DFT results

1. orthorhombic MoSn₂Zr₈ (Immm): r2SCAN nearest-neighbour bond length d(Zr–Mo) 2.63 Å, Zr–Zr nearest-neighbor distance 3.04 Å, nearest-neighbour bond length d(Zr–Sn) 3.08 Å
2. rhombohedral Cl₆In₂LaNa (R3): r²SCAN+rVV10 n(La 5d) per atom summed over filled states 1.5, n(La 4f) per atom summed over filled states 0.2, mean energy of the filled lanthanum 4f states measured from the valence band edge -1.98 eV, n(In 5s) per atom summed over filled states 1.9, mean energy of the filled indium 5s states measured from the valence band edge -1.66 eV, n(In 5p) per atom summed over filled states 0.7
3. tetragonal MgSn₉Y₂ (P4/mmm): r2SCAN Drude plasma frequency 5.26 eV, √⟨v_F²⟩ 8.15 ×10⁵ m/s, figure of merit ρ_0λ 15.6 ×10⁻¹⁶ Ω m², min. plasma freq. 5.25 eV, largest principal plasma frequency 5.26 eV, ρλ product along the best axis 15.6 ×10⁻¹⁶ Ω m²
4. LaNdZr2O7 (Imma): r2SCAN (remark: 4f levels left out) calculated band gap 4.3 eV